Computed values

rhombohedral CsLaS₂ (R-3m) / PET-OMAD-S (machine-learned potential) / lowest zone-center optical phonon frequency (negative if imaginary) 53.77 cm^-1
WS2, sheet, +3.2% uniaxial strain in its plane, at right angles to a shortest lattice vector, other dimensions held / PET-OMat-S (machine-learned potential) / lowest zone-center optical phonon frequency (negative if imaginary) 278.7 cm^-1
TiSiC2 (R3m) / PET-MAD-S 1.6 (machine-learned potential) / lowest zone-center optical phonon frequency (negative if imaginary) 198.5 cm^-1
HfPtS4 (P2/m), +2% biaxial strain in the (100) plane, other dimensions held / PET-OMAD-S+D3(BJ) (machine-learned potential) / lowest zone-center optical phonon frequency (negative if imaginary) -70.80 cm^-1
HfNb2CN2 (P-3m1) / MACE-MPA-0 (machine-learned potential) / lowest zone-center optical phonon frequency (negative if imaginary) 76.75 cm^-1
hexagonal NaNbSe₂ (P6₃/mmc), biaxially strained by +1.2% in the (0001) plane / MACE-MPA-0 (machine-learned potential) / lowest zone-center optical phonon frequency (negative if imaginary) 32.80 cm^-1
tetragonal PbCdPF (P4/nmm) / r²SCAN+rVV10+SOC / lowest zone-center optical phonon frequency (negative if imaginary) -37.74 cm^-1
KTiOSe (Pmm2) / SevenNet-0 (machine-learned potential) (remark: doubtful: it relaxed to a cell whose proportions differ from the given one's by over 8%) / lowest zone-center optical phonon frequency (negative if imaginary) 90.27 cm^-1
monoclinic Al₄ISe₂S (Cm) / PET-MAD-S 1.6 (machine-learned potential) / lowest zone-center optical phonon frequency (negative if imaginary) -79.86 cm^-1
rhombohedral Cs₄HfGeCl₁₂ (R-3m) / PET-OMat-S (machine-learned potential) / lowest zone-center optical phonon frequency (negative if imaginary) 21.89 cm^-1
trigonal Ga₂AlN₃ (P3m1), biaxially strained by +1% in the (0001) plane / PET-MAD-S 1.6 (machine-learned potential) / lowest zone-center optical phonon frequency (negative if imaginary) 128.6 cm^-1
cubic TiCo₂Hg (Fm-3m) / DFT (PBE) / lowest zone-center optical phonon frequency (negative if imaginary) 183.3 cm^-1